First-principles data

SrWF6 (C2/m) / PBEsol / ρ: 5.539 g cm⁻³ / nearest-neighbor distance averaged over all atoms: 2.027 angstrom / b lattice parameter: 6.357 angstrom / c-axis length: 5.684 angstrom / lattice angle β of the conventional cell: 110.5 ° / minimum distance from W to any other atom: 1.927 angstrom
Y5ScNi2Zn4 (C2/m), biaxial ε_∥ = +2%, (001) plane / optB88-vdW / theoretical band-gap energy: 0.00 eV
Pb7STe6 (R-3m) / r2SCAN / cell volume per atom: 33.6 A^3/atom
TaAgCu4 (F-43m), on the lattice of TaRhCu4 / optB86b-vdW / density of electronic states g(E) within roughly 0.2 eV on either side of the Fermi level: 0.265 states/eV per atom